DFT results

| formula | case | functional | remark | free-surface segregation energy from a substitutional site in bulk Cu (negative if bound) (solute left where the cleavage finds it) [eV] |
|---|---|---|---|---|
| chlorine at the Σ13 (510)[001] symmetric tilt boundary of face-centered cubic Cu | Γ = 1/0.98 atoms/nm² | DFT-r2SCAN | not checked against measurements | -4.12 |